First-principles data

CaInSn [P63/mmc] by r2SCAN meta-GGA -> nearest neighbours (In–Sn) 2.90 Å, nearest neighbours (Ca–In) 3.16 Å, nearest neighbours (Ca–Sn) 3.32 Å
C13H16N2O6S [P1] by r²SCAN+rVV10 -> nearest neighbours (C–N) 1.46 Å
K4CrO4 [P-1] by r²SCAN+U -> nearest neighbours (Cr–O) 1.78 Å, nearest neighbours (K–O) 2.58 Å
Sr6ZnIr2O12 [C2/m] by r2SCAN meta-GGA -> nearest neighbours (Ir–O) 1.90 Å, nearest neighbours (Zn–O) 2.05 Å, nearest neighbours (Sr–O) 2.39 Å
Ag2HfF7 [C2/c] by r2SCAN meta-GGA -> nearest neighbours (Hf–F) 2.04 Å, nearest neighbours (Ag–F) 2.16 Å
TaCuSi [Imma] by r2SCAN meta-GGA -> nearest neighbours (Cu–Cu) 2.39 Å, nearest neighbours (Cu–Si) 2.41 Å, nearest neighbours (Ta–Si) 2.80 Å
Y3Co8Sn4 [P63mc] by r2SCAN meta-GGA -> nearest neighbours (Co–Co) 2.35 Å, nearest neighbours (Co–Sn) 2.49 Å, nearest neighbours (Y–Co) 3.01 Å
Sr3In4Ga2 [C2/m] by r2SCAN meta-GGA -> nearest neighbours (In–Ga) 2.74 Å, nearest neighbours (Sr–Ga) 3.37 Å, nearest neighbours (Sr–In) 3.38 Å
Ti2CuGa [P4/mmm] by r2SCAN meta-GGA -> nearest neighbours (Ti–Cu) 2.75 Å, nearest neighbours (Ti–Ga) 2.75 Å
LaIr2GaP [P4/nmm] by r2SCAN meta-GGA -> nearest neighbours (Ir–P) 2.30 Å, nearest neighbours (Ir–Ga) 2.59 Å, nearest neighbours (La–Ir) 3.09 Å
CeRh2Si2 [I4/mmm] by r2SCAN meta-GGA -> nearest neighbours (Rh–Si) 2.41 Å, nearest neighbours (Ce–Si) 3.15 Å
Np(BH4)3 [Fm-3c] by r2SCAN meta-GGA -> nearest neighbours (B–H) 1.23 Å, nearest neighbours (Np–H) 2.37 Å
Sc2HfGaC [P4/mmm] by r2SCAN meta-GGA -> nearest neighbours (Sc–C) 2.22 Å, nearest neighbours (Hf–C) 2.23 Å, nearest neighbours (Hf–Ga) 3.14 Å
Nb2WFe5B2 [P4/mbm] by r2SCAN meta-GGA -> nearest neighbours (Fe–B) 2.10 Å, nearest neighbours (W–Fe) 2.50 Å, nearest neighbours (Nb–B) 2.53 Å
VNi2Cu [P4/mmm] by r2SCAN meta-GGA -> nearest neighbours (Ni–Cu) 2.50 Å, nearest neighbours (V–Ni) 2.51 Å
Sc2Mg3AgAu2 [P-4m2] by r2SCAN meta-GGA -> nearest neighbours (Sc–Ag) 2.87 Å, nearest neighbours (Sc–Au) 2.87 Å, nearest neighbours (Mg–Ag) 2.89 Å, nearest neighbours (Mg–Au) 2.89 Å, nearest neighbours (Mg–Mg) 2.93 Å
EuHfSb2 [R-3m] by r²SCAN+rVV10 -> nearest neighbours (Hf–Sb) 2.93 Å, nearest neighbours (Eu–Sb) 3.18 Å
BiSc2IrO8 [Cmmm] by r2SCAN meta-GGA -> nearest neighbours (Ir–O) 1.92 Å, nearest neighbours (Sc–O) 2.06 Å, nearest neighbours (Bi–O) 2.08 Å
In3Ga2Bi2 [C2/m] by r²SCAN+rVV10 -> nearest neighbours (Ga–Ga) 2.51 Å, nearest neighbours (In–Ga) 2.75 Å, nearest neighbours (Ga–Bi) 2.95 Å
La4SbAs3 [Pmmm] by r²SCAN+rVV10 -> nearest neighbours (La–As) 3.06 Å, nearest neighbours (La–Sb) 3.14 Å
Y2Ni2Pd [Immm] by r2SCAN meta-GGA -> nearest neighbours (Ni–Ni) 2.32 Å, nearest neighbours (Ni–Pd) 2.66 Å, nearest neighbours (Y–Ni) 2.81 Å
ZrCuGa2 [P4/mmm] by r2SCAN meta-GGA -> nearest neighbours (Cu–Ga) 2.82 Å, nearest neighbours (Zr–Ga) 2.82 Å
SrYScTe4 [P2/m] by r²SCAN+rVV10 -> nearest neighbours (Sc–Te) 2.90 Å, nearest neighbours (Y–Te) 3.08 Å, nearest neighbours (Sr–Te) 3.26 Å
Y4Al3Si [Imm2] by r2SCAN meta-GGA -> nearest neighbours (Al–Si) 2.53 Å, nearest neighbours (Al–Al) 2.68 Å, nearest neighbours (Y–Si) 3.03 Å, nearest neighbours (Y–Al) 3.05 Å
Pt3Ga5Si [C2/c] by r2SCAN meta-GGA -> nearest neighbours (Pt–Si) 2.46 Å, nearest neighbours (Pt–Ga) 2.54 Å
Cs2Al2GeSi [P4mm] by r2SCAN meta-GGA -> nearest neighbours (Al–Si) 2.60 Å, nearest neighbours (Al–Ge) 2.63 Å, nearest neighbours (Cs–Ge) 3.54 Å, nearest neighbours (Cs–Si) 3.55 Å
LaGaTiO5 [C2/c] by r2SCAN meta-GGA -> nearest neighbours (Ga–O) 1.83 Å, nearest neighbours (Ti–O) 1.90 Å, nearest neighbours (La–O) 2.41 Å
TiNbCu [P21/m] by r2SCAN meta-GGA -> nearest neighbours (Cu–Cu) 2.58 Å, nearest neighbours (Ti–Cu) 2.62 Å, nearest neighbours (Nb–Nb) 2.63 Å
CsAl(SeO4)2 [C2/m] by r2SCAN meta-GGA -> nearest neighbours (Se–O) 1.61 Å, nearest neighbours (Al–O) 1.87 Å, nearest neighbours (Cs–O) 3.10 Å
EuPb [P4/mmm] by r2SCAN meta-GGA -> nearest neighbours (Eu–Pb) 3.48 Å
Cr2Rh8Pt [C2/m] by r2SCAN meta-GGA -> nearest neighbours (Cr–Rh) 2.63 Å, nearest neighbours (Rh–Rh) 2.64 Å, nearest neighbours (Rh–Pt) 2.70 Å
FrYbCuS3 [Cmcm] by r²SCAN+rVV10 -> nearest neighbours (Cu–S) 2.26 Å, nearest neighbours (Yb–S) 2.66 Å, nearest neighbours (Fr–S) 3.60 Å